Compound & Space group & System & Method & Remark & Result \\
\hline
Cr$_2$Ti$_2$CN$_3$(11$\bar{2}$0) slab & R$\bar{3}$m & 5.9 Å thick layer & DFT (PBEsol) & doubtful & mean nearest-neighbour (NN) spacing 1.925 angstrom; film thickness measured between the outermost atomic centers 4.430 angstrom; shortest interatomic distance 1.848 angstrom \\
Ru$_2$TaMg(110) slab & Fm$\bar{3}$m & 4.4 Å thick layer & r2SCAN meta-GGA & - & mean nearest-neighbour (NN) spacing 2.535 angstrom; film thickness measured between the outermost atomic centers 2.918 angstrom; shortest interatomic distance 2.459 angstrom \\
hafnium oxide (HfO$_2$) & Pmn2$_1$ & (100) surface, 8.5 Å thick layer & HSE06 hybrid DFT & - & mean nearest-neighbour (NN) spacing 2.032 angstrom; film thickness measured between the outermost atomic centers 6.887 angstrom; shortest interatomic distance 1.984 angstrom \\
Mn2B & Fddd & (010) surface, 3.5 Å film & r2SCAN meta-GGA & - & mean nearest-neighbour (NN) spacing 2.002 angstrom; film thickness measured between the outermost atomic centers 2.912 angstrom; shortest interatomic distance 1.793 angstrom \\
SrYAgSSe2 & Cmcm & (110) surface, 7.8 Å film & HSE06 hybrid DFT & - & mean nearest-neighbour (NN) spacing 2.628 angstrom; film thickness measured between the outermost atomic centers 7.740 angstrom; shortest interatomic distance 2.513 angstrom \\
ZrHf$_2$Sc$_3$N$_6$(010) slab & C2/m & 14.3 Å thick layer & r2SCAN meta-GGA & - & mean nearest-neighbour (NN) spacing 2.188 angstrom; film thickness measured between the outermost atomic centers 12.60 angstrom; shortest interatomic distance 2.118 angstrom \\
NiCoRu(010) slab & Pmm2 & 12.5 Å thick layer & DFT (PBEsol) & - & mean nearest-neighbour (NN) spacing 2.431 angstrom; film thickness measured between the outermost atomic centers 10.65 angstrom; shortest interatomic distance 2.373 angstrom \\
PtB & - & (11-20) film, about 9 Å thick, with Pd for the outermost Pt & DFT (PBEsol) & - & mean nearest-neighbour (NN) spacing 1.985 angstrom; thickness t measured between outermost atomic centres 7.321 angstrom; substituent–host NN distance in the slab 2.043 angstrom \\
PtIr$_5$(101) slab & P4/mmm & 10.6 Å thick layer & r2SCAN meta-GGA & - & mean nearest-neighbour (NN) spacing 2.627 angstrom; film thickness measured between the outermost atomic centers 9.404 angstrom; shortest interatomic distance 2.583 angstrom \\
CoIr$_2$(100) slab & C2/m & 18.6 Å thick layer & r2SCAN meta-GGA & - & mean nearest-neighbour (NN) spacing 2.559 angstrom; film thickness measured between the outermost atomic centers 17.44 angstrom; shortest interatomic distance 2.507 angstrom \\
Cu$_3$Ni(100) slab & I4/mmm & 7.1 Å thick layer & r2SCAN meta-GGA & - & mean nearest-neighbour (NN) spacing 2.448 angstrom; film thickness measured between the outermost atomic centers 5.378 angstrom; shortest interatomic distance 2.420 angstrom \\
IrCu3Al6 & P3m1 & (11-20) surface, 4.1 Å film & r2SCAN meta-GGA & - & mean nearest-neighbour (NN) spacing 2.464 angstrom; film thickness measured between the outermost atomic centers 2.224 angstrom; shortest interatomic distance 2.437 angstrom \\
Ga$_2$RuSc$_6$(10$\bar{1}$0) slab & P$\bar{6}$2m & 19.8 Å thick layer & r2SCAN meta-GGA & - & mean nearest-neighbour (NN) spacing 2.780 angstrom; film thickness measured between the outermost atomic centers 18.13 angstrom; shortest interatomic distance 2.596 angstrom \\
Au$_2$CsP(010) slab & Cmcm & 7.2 Å thick layer & HSE06 hybrid DFT & - & mean nearest-neighbour (NN) spacing 2.672 angstrom; film thickness measured between the outermost atomic centers 4.037 angstrom; shortest interatomic distance 2.355 angstrom \\
SnInAu$_2$(11$\bar{2}$0) slab & R3m & 7.9 Å thick layer & DFT (PBEsol) & - & mean nearest-neighbour (NN) spacing 2.750 angstrom; film thickness measured between the outermost atomic centers 5.404 angstrom; shortest interatomic distance 2.691 angstrom \\
Cd4ZnSe2Te3 & R3m & (11-20) surface, 4.4 Å film & r2SCAN meta-GGA & - & mean nearest-neighbour (NN) spacing 2.601 angstrom; film thickness measured between the outermost atomic centers 3.045 angstrom; shortest interatomic distance 2.393 angstrom \\
AlBN$_2$(100) slab & P$\bar{4}$m2 & 9.8 Å thick layer & HSE06 hybrid DFT & - & mean nearest-neighbour (NN) spacing 1.653 angstrom; film thickness measured between the outermost atomic centers 8.758 angstrom; shortest interatomic distance 1.481 angstrom \\
OsK$_2$RbO$_4$(100) slab & I$\bar{4}$m2 & 9.5 Å thick layer & r2SCAN meta-GGA & - & mean nearest-neighbour (NN) spacing 2.160 angstrom; film thickness measured between the outermost atomic centers 8.533 angstrom; shortest interatomic distance 1.785 angstrom \\
Ga$_2$InN$_2$As(010) slab & Imm2 & 7.3 Å thick layer & r2SCAN meta-GGA & - & mean nearest-neighbour (NN) spacing 2.065 angstrom; film thickness measured between the outermost atomic centers 6.056 angstrom; shortest interatomic distance 1.909 angstrom \\
AlZnAsS(11$\bar{2}$0) slab & R3m & 9.8 Å thick layer & HSE06 hybrid DFT & - & mean nearest-neighbour (NN) spacing 2.330 angstrom; film thickness measured between the outermost atomic centers 8.509 angstrom; shortest interatomic distance 2.227 angstrom \\
CrUO$_4$(001) slab & P2$_1$/c & 10.7 Å thick layer & DFT (PBEsol) & - & mean nearest-neighbour (NN) spacing 1.955 angstrom; film thickness measured between the outermost atomic centers 9.285 angstrom; shortest interatomic distance 1.851 angstrom \\
InZnHf$_2$(110) slab & P4/mmm & 8.5 Å thick layer & r2SCAN meta-GGA & - & mean nearest-neighbour (NN) spacing 2.897 angstrom; film thickness measured between the outermost atomic centers 6.871 angstrom; shortest interatomic distance 2.822 angstrom \\
PbVO3Cl & Pnma & (001) surface, 3.6 Å film & r2SCAN meta-GGA & - & mean nearest-neighbour (NN) spacing 2.013 angstrom; film thickness measured between the outermost atomic centers 4.119 angstrom; shortest interatomic distance 1.577 angstrom \\
manganese titanate (MnTiO$_3$) & Pnma & (001) surface, 10.2 Å thick layer & r2SCAN meta-GGA & not the ground state & mean nearest-neighbour (NN) spacing 1.922 angstrom; film thickness measured between the outermost atomic centers 9.410 angstrom; shortest interatomic distance 1.792 angstrom \\
GaAl3PSb3 & R3m & (11-20) surface, 6.4 Å film & r2SCAN meta-GGA & - & mean nearest-neighbour (NN) spacing 2.542 angstrom; film thickness measured between the outermost atomic centers 4.940 angstrom; shortest interatomic distance 2.321 angstrom \\
Ga$_2$CaSiN$_4$(100) slab & I$\bar{4}$2m & 12.3 Å thick layer & HSE06 hybrid DFT & - & mean nearest-neighbour (NN) spacing 1.862 angstrom; film thickness measured between the outermost atomic centers 11.65 angstrom; shortest interatomic distance 1.716 angstrom \\
rubidium metavanadate (RbVO$_3$) & Pbcm & (010) surface, 11.3 Å thick layer & r2SCAN meta-GGA & - & mean nearest-neighbour (NN) spacing 1.933 angstrom; film thickness measured between the outermost atomic centers 10.58 angstrom; shortest interatomic distance 1.632 angstrom \\
CoFe$_4$Mn(11$\bar{2}$0) slab & P3m1 & 3.6 Å thick layer & DFT (PBEsol) & doubtful & mean nearest-neighbour (NN) spacing 2.194 angstrom; film thickness measured between the outermost atomic centers 2.247 angstrom; shortest interatomic distance 2.132 angstrom \\
Ni$_2$PtRh(110) slab & P4mm & 5.7 Å thick layer & DFT (PBEsol) & - & mean nearest-neighbour (NN) spacing 2.436 angstrom; film thickness measured between the outermost atomic centers 3.780 angstrom; shortest interatomic distance 2.342 angstrom \\
SrPtO3 & Cmcm & (110) surface, 12.2 Å film & r2SCAN meta-GGA & - & mean nearest-neighbour (NN) spacing 2.071 angstrom; film thickness measured between the outermost atomic centers 11.44 angstrom; shortest interatomic distance 1.877 angstrom \\
Al$_4$CoSc$_2$Ge$_2$(100) slab & I4/mmm & 4.0 Å thick layer & r2SCAN meta-GGA & - & mean nearest-neighbour (NN) spacing 2.545 angstrom; film thickness measured between the outermost atomic centers 2.365 angstrom; shortest interatomic distance 2.413 angstrom \\
ordered Ta$_{0.375}$Nb$_{0.625}$(110) slab & P4/mmm & 4.6 Å thick layer & r2SCAN meta-GGA & - & mean nearest-neighbour (NN) spacing 2.689 angstrom; film thickness measured between the outermost atomic centers 2.376 angstrom; shortest interatomic distance 2.688 angstrom \\